Simulation summary

Task: estimate the HSE06 ΔSCF on r²SCAN geometries result for Ca on Al's site next to a vacancy of N in wurtzite AlN (space group P63mc) (charge +2, atom: Ca with 4 N at 2.21 to 2.86 Å, part of the defect) (remark: such values missed their lab check, which had only other elements).
Answer: Ca 2p BE shift referenced to the calcium-on-aluminum defect with charge -1 2.91 eV

Q: What does PBEsol ΔSCF on r²SCAN geometries give for a H–La defect pair (Hᵢ–La_Ca) in alpha-calcium fluoride (charge 0, atom: Ca with 8 F at 2.34 to 2.42 Å, 2.7 Å from the defect) (remark: such values missed their lab check, which had only other elements)?
A: The Ca 2p core-level shift relative to the perfect crystal is -0.21 eV.